We ran r2SCAN meta-GGA on half-Heusler hafnium nickel stannide (No. 216) and found that its constant-volume specific heat capacity at 298 K is 0.199 J/g·K.
We ran HSE06 hybrid DFT on Ga1 O3 P1 Se1 (No. 1) and found that its electronic contribution to the dielectric constant is 3.11, its refr. index is 1.76, its birefringence Δn is 0.273, its below-bandgap Fresnel reflectance is 0.076 and its clamped-ion polarisability is 10.5 Å³ per formula unit.
When BaMoON2 (C2221) is calculated with HSE06 with spin–orbit coupling, the Seebeck coefficient along a at zero doping and T = 900 K is -569 μV K⁻¹, the intrinsic Seebeck coefficient along the b axis at 900 K is -611 μV K⁻¹ and the Seebeck tensor component Scc at 900 K without doping is -743 μV K⁻¹.
We ran HSE06 with spin–orbit coupling on free carriers (electrons) in B2 O5 Th1 (No. 15) and found that its Seebeck coefficient (1e+18 cm⁻³ doping, 900 K) is -685 μV K⁻¹, its Seebeck coefficient (1e+19 cm⁻³ doping, 900 K) is -488 μV K⁻¹, its Seebeck coefficient (1e+20 cm⁻³ doping, 900 K) is -295 μV K⁻¹ and its Seebeck coefficient (1e+21 cm⁻³ doping, 900 K) is -130 μV K⁻¹.